Simulation summary

crystal, space group, case, functional, remark, result
product complex for the gas-phase abstraction reaction Ti(CH3)Cl3 + CH3 → Ti(CH3)Cl2 + CH3Cl, -, doublet spin state, PW6B95-D3(BJ)//ωB97X-D3(BJ), not checked against measurements, enthalpy at 298 K with respect to the infinitely separated reactants -4.2 kJ/mol
post-reaction complex for the gas-phase silyl transfer HfI4 + SiH2Cl2 → Hf(SiHCl2)I3 + HI, -, 2S+1 = 1, PW6B95-D3(BJ)//ωB97X-D3(BJ), not checked against measurements, enthalpy at 298 K with respect to the infinitely separated reactants 135.6 kJ/mol
diamond cubic Si, Fd-3m, "Pt–O complex (Pt_Si–O_i), energetically preferred configuration in each charge state", hybrid DFT (HSE06), a charge isn't stable at this strain, "charge transition level ε(+1/0) relative to the VBM at -2% biaxial strain in the (001) plane, most favorable defect orientation -0.173 eV; charge transition level ε(+1/0) relative to the VBM at +2% biaxial strain in the (001) plane, most favorable defect orientation -0.119 eV; ε(+1/0) − E_VBM for the lowest-energy orientation under [110] uniaxial stress at -1% strain -0.022 eV"
β-Ga2O3 (C2/m) with P on 8.33% of the Ga sites (3.2×10²¹ cm⁻³), -, "periodic array of neutral dopants, site beside 4 O, at the undoped r2SCAN lattice, site symmetry m, no spin-orbit coupling", DFT (r2SCAN), "not checked against measurements; another form is close in energy, and other methods may prefer it", computed band center of the second-lowest in-gap dopant band relative to E_VBM 1.87 eV; computed E − EV at the bottom of the second-lowest in-gap impurity band 1.50 eV; computed upper edge of the second-lowest dopant-induced band in the band gap above the valence-band maximum 2.08 eV; filling fraction of the second-lowest in-gap impurity band 100 %; P weight of the second-lowest in-gap impurity band 32 %; P-neighbor share of the second-lowest in-gap impurity band 26 %
F-terminated Ge(110) with one F per top-layer Ge atom, -, "etch step (*Ge)(*GeF)2GeF + NH3(g) → (*Ge)(*GeF)2Ge(NH2) + HF(g) (NH3 replacing F), 1.36 nm² supercell", HSE06-D3(BJ)//r²SCAN+rVV10, r2SCAN+rVV10 missed its lab check on barriers, "activation energy from the adsorbed state 0.66 eV; relative energy of the transition state, with the separated reactants as zero -0.24 eV; reverse reaction barrier with an intermediate as the initial state 0.28 eV; max_(i<j) (Ej − Ei) along the reaction path, including desorption 0.95 eV"
amorphous oxide of In and Zn in the atomic ratio 5:1, -, "O atom (neighbours In at 2.08 Å (which has 5 O), In at 2.14 Å (6 O), In at 2.21 Å (6 O), In at 2.30 Å (6 O)), non-defective cell, melt-quench realization 5", HSE06 ΔSCF on r²SCAN geometries, not checked against measurements; a learned potential made the glass, "O 1s chemical shift in binding energy, referenced to the average of all O sites in the defect-free film 0.22 eV"
a Ge dangling bond (backed by three Ge) near the interface of GeO2 on Ge(001), -, "1.5 Å into the Ge from interface 2, total charge 0, reaction: Ge• + H2 → Ge-H + H", RPBE, one path at one site in one model; not checked against measurements, reaction energy from isolated reactants to isolated products 2.12 eV
H3O⁺-assisted Si–O bond cleavage by HF in the low-k organosilicate cluster model Si(CH3)2(OH)-OSiH3 in aqueous solution, -, "3 additional explicit water molecules, 1 M preassociated etchant, direct pathway without adduct formation", ωB97M-V/C-PCM//B3LYP-D4, this method missed its lab check; the change with temperature is unreliable, per-bond log10 TST rate (rate in s⁻¹) for 1 M preassociated etchant at T = 80 °C -0.4
the reaction SiHCl3* → SiHCl2* + Cl* on Rh(100), -, -, r²SCAN+rVV10//rev-vdW-DF2, not checked against measurements, reaction energy with each species adsorbed separately -2.35 eV
trigonal W2C, P-31m, "Pd-for-C substitution, lowest-energy inequivalent site, rich limits bounded by the elemental phases or spontaneous vacancy formation, competing compounds not considered", RPBE on r²SCAN geometries, not checked against measurements, dissolution energy of Pd from bulk Pd (W-rich) 4.78 eV; dissolution energy of Pd from bulk Pd (C-rich) 4.88 eV
4H-SiC, P6_3mc, "Se-for-C substitution, 4H polytype, charge +1, spin 1/2, on the hexagonal site of C, about Cs symmetry, nucleus: Si with 4 C at 1.87 to 1.90 Å, 3.14 Å from the atom with the most spin, mean of 2 alike", hybrid DFT (HSE06), "rough, as it's sensitive to the k-mesh; the isotropic part lacks core polarization", ²⁹Si principal hyperfine coupling constant (smallest in magnitude) -18.2 MHz; median-magnitude eigenvalue of A(²⁹Si) -18.4 MHz; silicon-29 hyperfine interaction along the principal axis of strongest coupling -22.1 MHz
wurtzite AlN, P6_3mc, "Ca–Ti complex (Ca_Al–Ti_Al), energetically preferred configuration in each charge state", hybrid DFT (HSE06), not checked against measurements, "change in defect formation energy at -1.5% volumetric strain under hydrostatic deformation, charge state 0 293 meV; change in defect formation energy at +1.5% volumetric strain under hydrostatic deformation, charge state 0 -287 meV; ΔE_form (-2% biaxial strain, (001) plane, q = 0) 712 meV; ΔE_form (+2% biaxial strain, (001) plane, q = 0) -749 meV; ΔE_form (-1% strain, uniaxial stress ∥ [100], q = 0, most stable orientation) 121 meV; ΔE_form (+1% strain, uniaxial stress ∥ [100], q = 0, most stable orientation) -137 meV"
gas-phase reaction ReMe(CO)5 → ReMe(CO)4 + CO, -, -, a collision-limit estimate on CCSD(T)//PBE0-D3(BJ), not checked against measurements, "upper-bound log10 k(p→∞) at 200 °C, with k in s⁻¹ 1.4; upper-bound log10 k(p→∞) at 300 °C, with k in s⁻¹ 4.4; upper-bound log10 k(p→∞) at 400 °C, with k in s⁻¹ 6.4"
α-cristobalite SiO2(101) slab bearing 4.9 single silanols (≡Si-OH) per square nanometer of surface, -, "band of the Si-O stretch of OH bonded to Si (mixed with the bend of OH bonded to Si; motion of the slab's own bonds; 5 modes per cell) at the reacting site before the step O-H* + RuCp2 → O-Ru(C5H5)* + CpH, 1.6 nm² surface cell", DFT-PBEsol, not checked against measurements, infrared intensity per cell for polarization perpendicular to the surface 300 km/mol
amorphous In-Ga-Zn-O (In:Ga:Zn = 2:1:1), -, "In atom (with a share of the trapped electrons; neighbours O at 2.07, 2.12, 2.17, 2.22 and 2.46 Å; nearest metal In at 2.82 Å; 2.6 Å from the defect) at an O vacancy (charge 0; the missing O was bonded to 2 In, 1 Ga and 1 Zn; nearest metals Ga at 2.2 Å, Zn at 2.2 Å, In at 2.3 Å, In at 2.6 Å and In at 3.0 Å)", LAK ΔSCF on r²SCAN geometries, not checked against measurements; a learned potential made the glass; includes a lasting rearrangement of the glass, "In 3d chemical shift in binding energy, referenced to the average of all In sites in the defect-free film -0.50 eV"
amorphous In-Ga-Zn-O (In:Ga:Zn = 3:1:1), -, "O atom (bonded to 2 In and 2 Zn; 2.81 Å from the defect) at an O vacancy (charge 0; the missing O was bonded to 2 In and 2 Zn; nearest metals Zn at 1.4 Å, Zn at 1.5 Å, In at 2.4 Å, In at 2.6 Å and Zn at 3.6 Å)", DFT (r2SCAN), such values missed their lab check; a learned potential made the glass, NQCC C_Q for ¹⁷O -2.93 MHz; asymmetry parameter η of the electric field gradient tensor 0.82